isolated neutral B–Ga atom pair, energetically lowest electronic state obtained / scalar-relativistic r2SCAN / highest occupied one-electron energy level at an internuclear separation of 0.1 Å: -8.74 eV / highest occupied one-electron energy level at an internuclear separation of 0.125 Å: -8.52 eV / highest occupied one-electron energy level at an internuclear separation of 0.15 Å: -8.22 eV / highest occupied one-electron energy level at an internuclear separation of 0.2 Å: -7.86 eV / highest occupied one-electron energy level at an internuclear separation of 0.25 Å: -7.81 eV / highest occupied one-electron energy level at an internuclear separation of 0.3 Å: -7.83 eV
isolated neutral Cr–Ge atom pair, energetically lowest electronic state obtained / scalar-relativistic r2SCAN / highest occupied one-electron energy level at an internuclear separation of 0.25 Å: -6.04 eV / highest occupied one-electron energy level at an internuclear separation of 0.3 Å: -5.36 eV / highest occupied one-electron energy level at an internuclear separation of 0.35 Å: -5.23 eV / highest occupied one-electron energy level at an internuclear separation of 0.4 Å: -5.16 eV / highest occupied one-electron energy level at an internuclear separation of 0.45 Å: -5.34 eV / highest occupied one-electron energy level at an internuclear separation of 0.5 Å: -5.01 eV
isolated neutral P–Co atom pair, energetically lowest electronic state obtained / scalar-relativistic r2SCAN / highest occupied one-electron energy level at an internuclear separation of 1.1 Å: -4.51 eV / highest occupied one-electron energy level at an internuclear separation of 1.2 Å: -4.18 eV / highest occupied one-electron energy level at an internuclear separation of 1.3 Å: -4.69 eV / highest occupied one-electron energy level at an internuclear separation of 1.4 Å: -4.82 eV / highest occupied one-electron energy level at an internuclear separation of 1.5 Å: -4.67 eV / highest occupied one-electron energy level at an internuclear separation of 1.6 Å: -4.96 eV
an isolated pair of neutral Cu and Sn atoms, lowest electronic state found / scalar-relativistic r2SCAN / highest occupied one-electron energy level at an internuclear separation of 0.3 Å: -2.09 eV / highest occupied one-electron energy level at an internuclear separation of 0.35 Å: -3.50 eV / highest occupied one-electron energy level at an internuclear separation of 0.4 Å: -4.21 eV / highest occupied one-electron energy level at an internuclear separation of 0.45 Å: -7.16 eV / highest occupied one-electron energy level at an internuclear separation of 0.5 Å: -5.76 eV / highest occupied one-electron energy level at an internuclear separation of 0.6 Å: -5.16 eV
an isolated pair of neutral Al and Tc atoms, lowest electronic state found / scalar-relativistic r2SCAN / highest occupied one-electron energy level at an internuclear separation of 1.8 Å: -4.23 eV / highest occupied one-electron energy level at an internuclear separation of 2 Å: -4.45 eV / highest occupied one-electron energy level at an internuclear separation of 2.2 Å: -4.41 eV
isolated neutral Cu–As atom pair, energetically lowest electronic state obtained / scalar-relativistic r2SCAN / highest occupied one-electron energy level at an internuclear separation of 2 Å: -5.44 eV
an isolated pair of neutral F and W atoms, lowest electronic state found / scalar-relativistic r2SCAN / highest occupied one-electron energy level at an internuclear separation of 1.1 Å: -3.85 eV / highest occupied one-electron energy level at an internuclear separation of 1.2 Å: -3.71 eV / highest occupied one-electron energy level at an internuclear separation of 1.3 Å: -3.71 eV / highest occupied one-electron energy level at an internuclear separation of 1.4 Å: -3.80 eV / highest occupied one-electron energy level at an internuclear separation of 1.5 Å: -4.19 eV / highest occupied one-electron energy level at an internuclear separation of 1.6 Å: -3.78 eV
an isolated pair of neutral W and Pt atoms, lowest electronic state found / scalar-relativistic r2SCAN / highest occupied one-electron energy level at an internuclear separation of 1 Å: -3.98 eV / highest occupied one-electron energy level at an internuclear separation of 1.1 Å: -4.51 eV / highest occupied one-electron energy level at an internuclear separation of 1.2 Å: -4.25 eV / highest occupied one-electron energy level at an internuclear separation of 1.3 Å: -3.95 eV / highest occupied one-electron energy level at an internuclear separation of 1.4 Å: -3.66 eV / highest occupied one-electron energy level at an internuclear separation of 1.5 Å: -3.83 eV